First-principles data

| Compound | System | Functional | Remark | Energy with respect to the bulk monoclinic (P21/c) phase and isolated H2O at 0 K [meV per cation] |
|---|---|---|---|---|
| slab model of the orthorhombic Pca21 Hf0.5Zr0.5O2 (010) surface (free-standing, 8 cation layers) | polar axis: c, ordering: alternate Hf and Zr planes, adsorbate loading per face: 2 H2O per 27 Å² | LDA on r²SCAN+rVV10 geometries | not checked against measurements | -55.2 |